Simulation summary

formula & space group & system & method & remark & result \\
\hline
isolated system of one neutral manganese atom and one neutral rubidium atom & - & most stable electronic state found within the spin-unrestricted approach & scalar-relativistic r2SCAN & - & net number of unpaired spins at a separation of 0.25 Å 0.00; net number of unpaired spins at a separation of 0.3 Å 0.00; net number of unpaired spins at a separation of 0.35 Å 4; net number of unpaired spins at a separation of 0.4 Å 4; net number of unpaired spins at a separation of 0.45 Å 4; net number of unpaired spins at a separation of 0.5 Å 0.00 \\
Mo & Im$\bar{3}$m & Br$_{\mathrm{i}}$, most stable configuration, 5 Mo neighboring Br, off-lattice host Mo, Br chemical potential from HBr (reactant) and H$_{2}$ (product) & DFT (r2SCAN) & not checked against measurements; the small cell strains the interstitial, raising its energy & heat of solution without zero-point correction 9.17 eV; dissolution energy including zero-point vibrational energy 9.19 eV \\
Si(001)-(2×1):Cl surface, apart from the reacting sites & - & reaction Si2H6(g) → Si2H5* + H* (dissociative adsorption) at the two atoms of one dimer (bare Si and bare Si), slab model with a 2.36 nm² lateral cell & r2SCAN+rVV10 & - & ZPE(TS) − ZPE(adsorbed state) -0.02 eV; zero-point vibrational contribution to the energy of the activated complex, relative to the separated reactants 0.02 eV; zero-point vibrational contribution to ΔE$_{ads}$ in the pre-reaction state 0.04 eV; difference in zero-point energy between the product and the separated reactants (product minus reactants) 0.07 eV \\
clean GaAs(110) surface & - & reaction Be (adatom) + Ga (top layer) → Be (top layer) + Ga (adatom) (an adatom's exchange into the top layer), slab model with a 1.35 nm² lateral cell & r2SCAN+rVV10 & - & ΔZPE‡ -0.01 eV; ZPE correction to the reaction energy 0.00 eV \\